Simulation summary

[r2SCAN+rVV10] a parallel bilayer of SnSe2 on ZrSe2 in AbC AbC stacking, sites lettered from the bottom, anions in capitals, strained to a common lattice (remark: not checked against measurements): calculated energy gap = 0.7 eV
[RPBE] a single Ru adatom on Mo(110) with Ir in a quarter of its top layer (remark: the same calculation in r2SCAN+rVV10 missed its lab check on metal adatoms; the added element's arrangement is assumed): energy of adsorption from the free atom (negative for stable adsorption) = -5.699 eV
[LAK on r2SCAN geometries] amorphous InGaZnO4 (cooled at 3 K/ps), O atom (bonded to 3 In and 1 Ga at 1.84 to 2.55 Å), defect-free, quenched sample 7 (remark: such values missed their lab check; a learned potential made the glass): C_Q (e²qQ/h) of ¹⁷O = 3.30 MHz
[r²SCAN] AlMo3 in Pm-3n, cubic, off-center O on Al's site (remark: not checked against measurements): relative formation energy of O (most stable site = 0) under extreme Mo-rich conditions, at which a native defect forms at no energy cost = 0.36 eV, relative formation energy of O (most stable site = 0) under extreme Al-rich conditions, at which a native defect forms at no energy cost = 2.43 eV, ΔEf relative to the most stable O site (midpoint chemical potentials) = 1.40 eV
[RPBE] hexagonal close-packed ruthenium metal, vacancy-assisted diffusion of substitutional silicon on ruthenium sites, path: the lowest for long-range travel (remark: a rival form or path lies close; the same calculation in PBEsol missed its lab check): lowest principal value of the elastic dipole difference, saddle point minus orientation-averaged ground state (positive = expansive) = -1.5 eV, intermediate principal value of the saddle-point elastic dipole tensor relative to the orientation-averaged ground state (positive = expansive) = 1.6 eV, largest principal value of the saddle-point elastic dipole tensor relative to the orientationally averaged ground-state dipole tensor (positive for lattice expansion) = 11.7 eV
[rev-vdW-DF2] single F_Si defect 4.5 Å beneath the Si-terminated CoSi2(111) surface, F does not stay on-site when relaxed: h_F above the clean-surface top atomic plane = -5.07 angstrom, deviation of the fluorine atom from the regular lattice position = 1.03 angstrom, minimum F–Si interatomic distance = 1.79 angstrom, minimum F–Co interatomic distance = 2.07 angstrom, Bader charge on F = -0.85 e, maximum host-atom displacement = 0.27 angstrom
[r²SCAN] TiTaN2 in I41/amd, Cu migration by the interstitial mechanism, an ordered alloy (remark: not checked against measurements): migration energy along [100] = 0.89 eV, migration barrier in all three dimensions = 0.92 eV, solution energy at the highest saddle point, relative to bulk Cu = 7.99 eV
[transition-state theory on r2SCAN+rVV10] clean Cu(111) surface, reaction RuO4 → RuO3* + O* at a full inhibitor layer of butylamine (bound by BuNH2 → C4H10N* + ½ H2; 6.1 per nm²), cell footprint 1.48 nm², gas pressure set to 10 Pa (remark: not checked against measurements; from a constrained structure, not a true saddle; the adsorbed precursor is ionized, so this holds only at about one per cell; the rate leaves out the wait in a deeper state, so may be far too fast; the top may be a constrained point on the way into the layer; with estimated vibrations): log10 of the pre-exponential factor for the reaction from the adsorbed state in s⁻¹ at 250 °C = 12.1, log10[k(250 °C)/s⁻¹] for the adsorbed precursor state reacting = -0.4
[RPBE] the (3 3 10)[1-10] symmetric tilt grain boundary in C11b WSi2 (remark: not checked against measurements): W_sep (work of separation) = 2.95 J m-2
[r2SCAN+rVV10//rev-vdW-DF2] TaI5 adsorbed on Si-terminated TaSi2(10-12) (remark: the same calculation in rev-vdW-DF2 missed its lab check; some starts fell apart, so it may be short-lived): adsorption energy (negative values indicate binding) = -2.90 eV, E_f [reference phases: Ta(s), HI(g), H2(g)] = -6.45 eV
[PW6B95-D3(BJ)//ωB97X-D3(BJ) (ωB97X-V for some structures)] pre-reaction complex of the gas-phase addition RuOF4 + H2O → Ru(OH)2F4, in the singlet electronic state (remark: not checked against measurements): H − H(separated reactants) at 298 K = -45.4 kJ mol⁻¹
[harmonic transition-state theory on optB88-vdW//rev-vdW-DF2] the reaction CH* + O* → OH* + C* on Ni(111) (remark: the same calculation in rev-vdW-DF2 missed its lab check on barriers): log10 of the forward rate constant in s⁻¹ at 200 °C, per site at unit coverages = -5.3, log10 of the forward rate constant in s⁻¹ at 300 °C, per site at unit coverages = -2.0, log10 of the forward rate constant in s⁻¹ at 400 °C, per site at unit coverages = 0.3, log10 of the site-normalized backward rate constant in s⁻¹ at unit coverages, 300 °C = 3.7
[r2SCAN+rVV10] α-cristobalite SiO2(101) surface with 4.9 single silanols/nm², etch step (*O)3Si(OCH3) + HF(g) → (*O)2SiF(OCH3) + *OH (HF breaking the Si-O back bond), 1.63 nm² surface cell (remark: charges from the smooth valence density): AIM atomic charge of the reacting Si at the TS geometry = 3.24 e, AIM atomic charge of the reacting O at the TS geometry = -1.56 e, AIM atomic charge of the reacting F at the TS geometry = -0.81 e, AIM atomic charge of the reacting H at the TS geometry = 0.70 e
[r²SCAN] a-Ga2O3:H_i, q = -1, H–Ga = 1.53 Å, nearest O at 2.62 Å from H (remark: a learned potential made the glass; this method's wavenumbers just missed their lab check): frequency of the highest harmonic H mode = 2003 cm⁻¹, Bader charge of H = -0.37 e
[ωB97M-V/SMD//B3LYP-D4] Si-O bond breaking by H2O, with assistance from H3PO4, in the water-solvated Si(OH)F2-OSiH3 cluster model of SiO2, associative pathway, 3 additional explicit waters, etchant concentration 1 mol/L (remark: this method missed its lab check): Δ‡G at 25 °C (greatest increase from the reactants or any preceding local minimum) = 59.5 kJ mol⁻¹, log10 k (Eyring, per bond, k in s⁻¹, 25 °C, 1 M etchant) = 2.4, log10 of the bimolecular Eyring rate constant per bond (L mol⁻¹ s⁻¹, 25 °C, dilute limit) = 2.4
[LAK on r2SCAN geometries] amorphous gallium-zinc oxide (1:1 Ga:Zn), O atom (bonded to 2 Ga and 1 Zn; 3.46 Å from the defect) at interstitial H (charge -1; as H on metal; nearest metals Zn at 1.7 Å, Zn at 1.9 Å, Zn at 2.3 Å, Zn at 2.8 Å and Zn at 3.0 Å) (remark: such values missed their lab check; a learned potential made the glass; usually not the lowest form at this charge; includes a lasting rearrangement of the glass): C_Q (e²qQ/h) of ¹⁷O = -4.76 MHz
[scalar-relativistic PBE0] two-atom system of uncharged Ge and Os in free space, lowest electronic state found, relative to the separated-atom limit (remark: not checked against measurements): interatomic potential energy U(r) at r = 0.35 Å = 8380.8 eV, interatomic potential energy U(r) at r = 0.4 Å = 5703.6 eV, interatomic potential energy U(r) at r = 0.45 Å = 4015.5 eV, interatomic potential energy U(r) at r = 0.5 Å = 2883.8 eV, interatomic potential energy U(r) at r = 0.6 Å = 1508.2 eV, interatomic potential energy U(r) at r = 0.7 Å = 827.5 eV
[HSE06 ΔSCF on r2SCAN geometries] ordered Hf0.5Zr0.5O2 in Pc, monoclinic, (C_O + Al_Hf) complex, polar orthorhombic phase, Hf and Zr in alternate (001) planes, charge +3, on the O site with 2 Hf at 2.04 to 2.13 Å and 1 Zr at 2.17 Å, atom: O with 1 C at 1.29 Å, 1 Hf at 2.16 Å and 1 Zr at 2.51 Å, 1.3 Å from the defect (remark: such values missed their lab check): O 1s BE shift referenced to the same crystallographic site in the pristine host = 3.29 eV, O 1s core-level shift with respect to the site-averaged pristine bulk value = 3.05 eV
[HSE06 on r2SCAN geometries] amorphous In-Ga-Zn oxide (In:Ga:Zn = 3:2:1), In atom (bonded to 5 O at 2.05 to 2.29 Å), defect-free, quenched sample 1 (remark: such values missed their lab check, which had only other elements; a learned potential made the glass): ¹¹⁵In NMR quadrupolar coupling parameter C_Q = 212 MHz
[transition-state theory on ωB97M-V//r2SCAN+rVV10] AlN(0001) with 3/4 ML NH2 and 1/4 ML NH3 on the top-layer Al atoms, reaction N-H* + MoO2Br2 → N-MoO2Br* + HBr, cell footprint 1.00 nm², gas pressure set to 10 Pa (remark: r2SCAN+rVV10 missed its lab check on sticking probabilities; the adsorbed by-product has given its proton to another atom; the polar slab has an unscreened field): log10(k_−1/s⁻¹) for the reverse step at 250 °C = 10.4
[r2SCAN+rVV10] unsupported 8-cation-layer ZrO2 (011) slab cleaved from the monoclinic P21/c phase, 4 H2O adsorbed on each surface per 38 Å² cell (remark: not checked against measurements; some molecules are loosely bound and turn easily; sensitive to the arrangement of H; the k-mesh can miss a band edge): ionization energy averaged over both surfaces = 5.38 eV, Eea averaged over the two sides = 1.13 eV, calculated energy gap (counting any surface states) = 4.2 eV
[scalar-relativistic CCSD(T)] two-atom system of uncharged Mo and Os in free space, lowest-energy state found, separate α and β spatial orbitals (remark: unlike r2SCAN's): number of unpaired electrons (nα − nβ) at r = 0.6 Å = 2, number of unpaired electrons (nα − nβ) at r = 1.2 Å = 2
[r2SCAN+rVV10] surface formed by adsorbing HCl on bare rutile TiO2(110) at an areal density of 1.7 nm⁻², 1.15 nm² surface cell (remark: sensitive to the slab's thickness): energy of the highest occupied electronic state in the slab's upper half, with the vacuum level at zero = -7.92 eV, LUMO energy of the top half of the slab with respect to the vacuum level = -5.39 eV
[r²SCAN] amorphous In-Ga-Zn oxide (In:Ga:Zn = 1:2:1), O atom (bonded to 2 Ga and 1 Zn at 1.83 to 2.02 Å), defect-free, quenched sample 2 (remark: such values missed their lab check; a learned potential made the glass): C_Q (e²qQ/h) of ¹⁷O = 4.59 MHz, asymmetry parameter of the nuclear quadrupole interaction = 0.26